First-principles data

We ran r²SCAN+rVV10 on rev-vdW-DF2 geometries on one Na atom on free-standing monolayer 1H-TaS2 with two S vacancies, one in each face and as close as they can be (remark: this method missed its lab check; noisy, as this method makes the sheet falsely magnetic) and found that its E_ads at the most favorable site, referenced to the isolated atom, positive for binding is 2.88 eV, its saddle-point energy for passing through, measured from the free-atom limit is 0.49 eV, its ΔE_min (ref. adatom on pristine sheet) is 0.21 eV and its saddle-point energy for permeation through the sheet, relative to an adatom on the pristine sheet is 3.57 eV.
When one Rh atom on free-standing pristine monolayer 1H-MoS2, at 4% biaxial tension is calculated with r²SCAN+rVV10 (remark: this method missed its lab check), the E_ads at the most favorable site, referenced to the isolated atom, positive for binding is 3.22 eV, the saddle-point energy for passing through, measured from the free-atom limit is -1.29 eV, the energy at the most stable site relative to bulk Rh is 2.57 eV and the energy at the through-sheet saddle point with respect to bulk rhodium is 4.50 eV.
When one Ir atom adsorbed on 6% biaxially tensile-strained free-standing monolayer h-BN with a single B vacancy is calculated with RPBE on r²SCAN+rVV10 geometries (remark: the same calculation in r2SCAN+rVV10 missed its lab check), the E_ads at the most favorable site, referenced to the isolated atom, positive for binding is 8.72 eV, the saddle-point energy for passing through, measured from the free-atom limit is -7.85 eV, the ΔE_min (ref. adatom on pristine sheet) is -7.76 eV and the saddle-point energy for permeation through the sheet, relative to an adatom on the pristine sheet is -6.89 eV.
When one W atom on free-standing monolayer 1H-MoSe2 with two neighbouring empty Se columns is calculated with r²SCAN+rVV10 (remark: this method missed its lab check; a lower state that displaces an atom of the sheet isn't counted), the E_ads at the most favorable site, referenced to the isolated atom, positive for binding is 6.58 eV, the energy at the most stable site relative to bulk W is 1.78 eV and the ΔE_min (ref. adatom on pristine sheet) is -4.99 eV.
When single Hf atom on freestanding pristine monolayer 1T-HfSe₂ is calculated with r²SCAN+rVV10 (remark: this method missed its lab check; may not be converged), the E_ads at the most favorable site, referenced to the isolated atom, positive for binding is 4.51 eV, the saddle-point energy for passing through, measured from the free-atom limit is -2.82 eV, the energy at the most stable site relative to bulk Hf is 2.18 eV and the energy at the through-sheet saddle point with respect to bulk hafnium is 3.86 eV.
When the substitutional-interstitial Ta-O pair (Ta on the Al site) in cubic Al (space group Fm-3m) (108-site supercell, 2.16 Å apart, sharing 3 host neighbours, O beside 3 Al) is calculated with r2SCAN meta-GGA (remark: not checked against measurements; the interaction reaches far, so further shells and periodic images may matter), the pair binding energy (positive when binding is favorable) is -0.578 eV.
We ran HSE06+rVV10 on r²SCAN+rVV10 geometries on one K atom on free-standing monolayer 1H-WS2 with O in place of one S of the upper face (remark: the same calculation in r2SCAN+rVV10 missed its lab check) and found that its E_ads at the most favorable site, referenced to the isolated atom, positive for binding is 1.83 eV, its saddle-point energy for passing through, measured from the free-atom limit is 8.97 eV, its ΔE_min (ref. adatom on pristine sheet) is -0.43 eV and its saddle-point energy for permeation through the sheet, relative to an adatom on the pristine sheet is 10.38 eV.
We ran RPBE on rescaled r²SCAN geometries on a pair of carbon interstitials in hexagonal Ru (space group P6₃/mmc) (96-site supercell, 4.28 Å apart, sharing no host neighbours, each C beside 6 Ru) (remark: not checked against measurements; may not be converged with the cell's size; may not be converged with the k-mesh) and found that its pair binding energy (positive when binding is favorable) is 0.043 eV.
When the Mo-O pair (Mo on Cu's site and interstitial O) in Cu (space group Fm-3m) (108-site supercell, 1.91 Å apart, sharing 4 host neighbours, O beside 5 Cu) is calculated with r2SCAN meta-GGA (remark: not checked against measurements), the pair binding energy (positive when binding is favorable) is 0.687 eV.
We ran HSE06+rVV10 on r²SCAN+rVV10 geometries on Nb adatom on free-standing graphene with a 21.8° tilt grain boundary of pentagon-heptagon pairs (remark: the same calculation in r2SCAN+rVV10 missed its lab check) and found that its E_ads at the most favorable site, referenced to the isolated atom, positive for binding is 2.26 eV, its saddle-point energy for passing through, measured from the free-atom limit is 2.54 eV, its ΔE_min (ref. adatom on pristine sheet) is -1.06 eV and its saddle-point energy for permeation through the sheet, relative to an adatom on the pristine sheet is 3.74 eV.
We ran rev-vdW-DF2 on r²SCAN+rVV10 geometries on single Au atom on unsupported 1H-phase MoTe₂ monolayer with one substitutional O at an upper-face Te site (remark: the same calculation in r2SCAN+rVV10 missed its lab check; a site away from the opening is lower) and found that its E_ads at the most favorable site, referenced to the isolated atom, positive for binding is 1.25 eV and its ΔE_min (ref. adatom on pristine sheet) is 0.01 eV.
When single Pb atom on freestanding pristine monolayer 1T-HfS₂ is calculated with RPBE on r²SCAN+rVV10 geometries (remark: the same calculation in r2SCAN+rVV10 missed its lab check), the E_ads at the most favorable site, referenced to the isolated atom, positive for binding is 1.51 eV.
When one ruthenium atom on an unsupported 1H-phase TaS₂ monolayer with one sulfur vacancy on the upper side is calculated with r²SCAN+rVV10 on rev-vdW-DF2 geometries (remark: this method missed its lab check; noisy, as this method makes the sheet falsely magnetic), the E_ads at the most favorable site, referenced to the isolated atom, positive for binding is 5.26 eV, the saddle-point energy for passing through, measured from the free-atom limit is -3.06 eV, the ΔE_min (ref. adatom on pristine sheet) is -0.83 eV and the saddle-point energy for permeation through the sheet, relative to an adatom on the pristine sheet is 1.37 eV.
We ran HSE06+rVV10 on r²SCAN+rVV10 geometries on one In atom on a free-standing 1H-MoS₂ sheet with a MoS3 vacancy complex cut from the top side, three S neighbours of the missing Mo being absent (remark: the same calculation in r2SCAN+rVV10 missed its lab check) and found that its E_ads at the most favorable site, referenced to the isolated atom, positive for binding is 2.79 eV, its saddle-point energy for passing through, measured from the free-atom limit is -2.25 eV, its ΔE_min (ref. adatom on pristine sheet) is -1.30 eV and its saddle-point energy for permeation through the sheet, relative to an adatom on the pristine sheet is -0.76 eV.
We ran HSE06+rVV10 on r²SCAN+rVV10 geometries on one Au atom adsorbed on 6% biaxially tensile-strained free-standing monolayer h-BN with a single B vacancy (remark: the same calculation in r2SCAN+rVV10 missed its lab check) and found that its E_ads at the most favorable site, referenced to the isolated atom, positive for binding is 4.42 eV, its saddle-point energy for passing through, measured from the free-atom limit is -4.02 eV, its ΔE_min (ref. adatom on pristine sheet) is -4.00 eV and its saddle-point energy for permeation through the sheet, relative to an adatom on the pristine sheet is -3.59 eV.
When one Ni atom on free-standing monolayer 1H-MoS2 with two S vacancies, one in each face and as close as they can be, at 2% biaxial tension is calculated with r²SCAN+rVV10 (remark: this method missed its lab check), the E_ads at the most favorable site, referenced to the isolated atom, positive for binding is 4.12 eV, the energy at the most stable site relative to bulk Ni is 0.73 eV and the ΔE_min (ref. adatom on pristine sheet) is -0.76 eV.
We ran RPBE on r²SCAN+rVV10 geometries on Ti single atom on suspended monolayer h-BN with a single V_B defect (remark: the same calculation in r2SCAN+rVV10 missed its lab check) and found that its E_ads at the most favorable site, referenced to the isolated atom, positive for binding is 11.07 eV, its saddle-point energy for passing through, measured from the free-atom limit is -9.88 eV, its ΔE_min (ref. adatom on pristine sheet) is -10.70 eV and its saddle-point energy for permeation through the sheet, relative to an adatom on the pristine sheet is -9.51 eV.
We ran RPBE on r²SCAN+rVV10 geometries on a lone Au atom on free-standing trigonal-prismatic (1H) monolayer MoS₂ with two O replacing the stacked S pair of one column (remark: the same calculation in r2SCAN+rVV10 missed its lab check; a site away from the opening is lower) and found that its E_ads at the most favorable site, referenced to the isolated atom, positive for binding is 0.18 eV and its ΔE_min (ref. adatom on pristine sheet) is 0.15 eV.
When one vanadium atom on an unsupported 1H-WS₂ monolayer with a pair of sulfur vacancies stacked directly above one another in the two faces is calculated with r²SCAN+rVV10 (remark: this method missed its lab check), the E_ads at the most favorable site, referenced to the isolated atom, positive for binding is 3.50 eV, the saddle-point energy for passing through, measured from the free-atom limit is -0.22 eV, the energy at the most stable site relative to bulk V is 1.41 eV, the energy at the through-sheet saddle point with respect to bulk vanadium is 4.69 eV, the ΔE_min (ref. adatom on pristine sheet) is -1.55 eV and the saddle-point energy for permeation through the sheet, relative to an adatom on the pristine sheet is 1.72 eV.
When isolated Au atom on substrate-free 1T-HfSe₂ single layer with a cross-layer Se vacancy pair on nearest-neighbour top and bottom sites is calculated with r²SCAN+rVV10 (remark: this method missed its lab check; the empty opening is metastable), the E_ads at the most favorable site, referenced to the isolated atom, positive for binding is 4.82 eV, the saddle-point energy for passing through, measured from the free-atom limit is -3.94 eV, the energy at the most stable site relative to bulk Au is -1.00 eV, the energy at the through-sheet saddle point with respect to bulk gold is -0.13 eV, the ΔE_min (ref. adatom on pristine sheet) is -3.38 eV and the saddle-point energy for permeation through the sheet, relative to an adatom on the pristine sheet is -2.51 eV.
We ran r²SCAN+rVV10 on one Ta atom on free-standing monolayer 1H-WS2 with a vacancy of one W and three of its S neighbours (cut from the upper face) (remark: this method missed its lab check) and found that its E_ads at the most favorable site, referenced to the isolated atom, positive for binding is 10.14 eV, its saddle-point energy for passing through, measured from the free-atom limit is -9.20 eV, its energy at the most stable site relative to bulk Ta is -1.83 eV, its energy at the through-sheet saddle point with respect to bulk tantalum is -0.89 eV, its ΔE_min (ref. adatom on pristine sheet) is -7.78 eV and its saddle-point energy for permeation through the sheet, relative to an adatom on the pristine sheet is -6.84 eV.
We ran RPBE on rescaled r²SCAN geometries on the substitutional-interstitial Al-O pair (Al on the Mo site) in cubic Mo (space group Im-3m) (108-site supercell) (remark: not checked against measurements; the interaction reaches far, so further shells and periodic images may matter) and found that its binding energy (most stable structure identified, positive for attraction and negative for repulsion) is 0.963 eV.
When one Ag atom on free-standing pristine graphene, at 4% biaxial tension is calculated with HSE06+rVV10 on r²SCAN+rVV10 geometries (remark: the same calculation in r2SCAN+rVV10 missed its lab check), the E_ads at the most favorable site, referenced to the isolated atom, positive for binding is 0.18 eV and the saddle-point energy for passing through, measured from the free-atom limit is 10.11 eV.
When Sc adatom on a free-standing graphene monolayer with one missing C atom is calculated with rev-vdW-DF2 on r²SCAN+rVV10 geometries (remark: the same calculation in r2SCAN+rVV10 missed its lab check), the E_ads at the most favorable site, referenced to the isolated atom, positive for binding is 6.54 eV, the saddle-point energy for passing through, measured from the free-atom limit is -2.23 eV, the ΔE_min (ref. adatom on pristine sheet) is -5.00 eV and the saddle-point energy for permeation through the sheet, relative to an adatom on the pristine sheet is -0.68 eV.